An antimony-for-hafnium substitution in ordered Hf0.5Zr0.5O2 [No. 2] (ordered phase of the alloy) was studied in r2SCAN meta-GGA, where its minimum Sb–O interatomic distance in charge state +1 equals 1.98 angstrom and its Sb displacement from the ideal lattice site, charge state +1 equals 0.08 angstrom.